r2SCAN predicts that a Hg_Al center in AlPdPt (Pnma) (1/8 substitution) (remark: doubtful) has a substitution energy E_sub of 2.69 eV.
HSE06 predicts that Pb substituting for Al (next to 11 Al, 2 Cu, 1 Ir and 1 Ru) in RuIrCu2Al8 (C222) (1 in 24) has a substitution energy E_sub of 1.29 eV.